First-principles data

zinc hexafluorogermanate in P-31c, temp. 300 K by r²SCAN → size of cubic forces relative to harmonic forces in per cent for classical thermal motion 17, percentage share of four-phonon interactions in the scattering of heat-conducting phonons 9, coherence contribution to lattice thermal conductivity in percent 8
AuSiAs in C2, temp. 600 K by r²SCAN → median mean free path Λ of thermal energy carriers 85 nm, median group velocity of heat-carrying phonons 2.1 km/s, median phonon lifetime (heat-carrying modes) 36 ps
SrCaZn$_{2}$F$_{8}$ in I-4 by r²SCAN → second-order elastic constant C$_{11}$ 115 GPa, second-order elastic constant C$_{12}$ 62.2 GPa, second-order elastic constant C$_{13}$ 48.1 GPa, second-order elastic constant C$_{33}$ 106 GPa, second-order elastic constant C$_{44}$ 22.7 GPa, second-order elastic constant C$_{66}$ 15.6 GPa
SrGe$_{4}$O$_{9}$ in P321, O 1s core-level photoemission, reference: IrO2, in space group 136 by r²SCAN → binding energy below the valence band edge 528.62 eV, XPS chemical shift -1.38 eV, core-level binding energy shift due to initial-state effects -3.51 eV, core-level shift due to final-state effects 2.13 eV